neutral Li atom interacting with a neutral Pd atom in vacuum, zero of energy at infinitely separated atoms, lowest electronic state obtained
functional: scalar-relativistic r²SCAN
remark: not checked against measurements
interaction potential at an internuclear distance of 0.1 Å: 9309.6 eV
interaction potential at an internuclear distance of 0.125 Å: 6410.2 eV
interaction potential at an internuclear distance of 0.15 Å: 4643.8 eV
interaction potential at an internuclear distance of 0.2 Å: 2733.4 eV
interaction potential at an internuclear distance of 0.25 Å: 1772.1 eV
interaction potential at an internuclear distance of 0.3 Å: 1193.2 eV

TaF₅* + AlI₃* -> AlFI₃* + TaF₄* on Al-terminated Al₃Ta (110)
functional: optB88-vdW//rev-vdW-DF2
remark: this method puts whole depositions too far uphill; an adsorbate has partly split
reaction energy with each species adsorbed separately: 0.29 eV

4H-SiC (space group P63mc), N on C's site next to a vacancy of C, in its lowest form at each charge
functional: DD-r²SCAN
remark: not checked against measurements
relaxation volume in charge state -1 with the Fermi level at the valence band maximum: -1.4 Å^3
relaxation volume ΔV_rel of the -1 charge state, Fermi energy at the conduction band edge: -1.9 Å^3
linear strain dependence of the formation energy under in-plane biaxial tension on (001), defect charge -1, Fermi level pinned at the valence band edge: 264 meV/%
lowest slope of formation energy vs. tensile strain among defect orientations, uniaxial stress along [100], charge -1, Fermi level at the valence band maximum: -65 meV/%
strain coefficient of the formation energy (tension positive) for uniaxial loading along [100] with free lateral relaxation, most positive over orientations, charge -1, Fermi level at EV: 190 meV/%

gas-phase reaction POBr⁻ → PO + Br⁻
functional: ωB97M-V//ωB97X-D3(BJ)
remark: not checked against measurements
E_diss at 0 K: 1.30 eV

Pca2_1 Hf₀.₅Zr₀.₅O₂ (001) slab in vacuum (6 cation layers), polar c axis, layer-by-layer Hf/Zr ordering, coverage of 2 H₂O on each face with 1 H⁺ relocated from the positive to the negative face, both per 26 Å²
functional: HSE06 on r²SCAN+rVV10 geometries
remark: not checked against measurements; rough, as the bare film leaves this phase
change in total energy per cell when the adsorbate-free film takes up H₂O (negative if stabilizing): -5.023 eV

stack of monoclinic HfO2(001) between Ti3AlC(001) electrodes, interface index 1
functional: LAK
remark: one small model of the interface; the same calculation in HSE06 failed its lab check on electron barriers
p-type SBH, EF − E_VBM(oxide): 4.11 eV

loss of one Br atom from adsorbed CH₃Br to the Mo(111) surface, leaving CH₃* and Br*
functional: RPBE//rev-vdW-DF2
ETS − EIS, with the adsorbed reactant as initial state: 0.21 eV
transition-state energy relative to the gas-phase reactant: 0.15 eV

c-In₂O₃, chromium dopant on an indium site, In site in a shell of 6 O, mean radius 2.19 Å, charge states +2 and +1 with net moments of 1 μB and 2 μB respectively
functional: HISS
remark: such values missed their lab check
spectral width of the emission at T = 0 K (e⁻ capture, initial q = +2): 0.57 eV

the gas-phase reaction Ta(NtBu)(NEt2)3 → Ta(NtBu)H(NEt2)2 + EtN=CHMe
functional: ωB97M-V//PBE0-D3(BJ)
remark: not checked against measurements
one-step enthalpy of the transition state relative to the reactants at 298 K: 166.2 kJ/mol
one-step activation free energy at 298 K and 1 bar: 172 kJ/mol
one-step activation free energy at 500 K and 1 bar: 175 kJ/mol
one-step activation free energy at 700 K and 1 bar: 176 kJ/mol

InN, In vacancy, charge state -3, free-carrier scattering neglected, defect concentration 1 × 10²⁰ cm⁻³, T = 300 K, RTA
functional: r²SCAN + T-matrix and Boltzmann transport
remark: this method missed its lab check on dopants that give free carriers; the defect's scattering is probably a little low; a lower structure may have been missed; this charge state may not be the stable one
frequency at which the cumulative κL reaches 50% of its total: 1.3 THz
phonon mean free path at 50% cumulative thermal conductivity: 370 nm

a free-standing (111) film of 8 cation layers cut from non-polar orthorhombic (Pbcn) HfO2, indexed on a 4.9 × 5.7 × 5.2 Å cell, bare
functional: LDA on r²SCAN+rVV10 geometries
remark: not checked against measurements
surface energy σ (mean of both faces): 1.57 J/m2
excess energy over the monoclinic bulk crystal (space group P21/c): 480.4 meV per cation
bulk energy of the parent phase with respect to monoclinic P21/c bulk: 184.9 meV per cation
abs(E_vac(top face) − E_vac(bottom face)): 0.00 eV

a-InGaZnO₄ (cooling rate 270 K/ps), O atom (bonded to 2 In and 1 Ga; 3.29 Å from the defect) at an O vacancy (charge 0; the missing O was bonded to 2 Ga and 1 Zn; nearest metals Zn at 1.6 Å, Ga at 1.8 Å, Ga at 1.8 Å, Zn at 3.2 Å and In at 3.4 Å)
functional: LAK on r²SCAN geometries
remark: such values missed their lab check; a learned potential made the glass
¹⁷O quadrupolar coupling constant C_Q: 4.15 MHz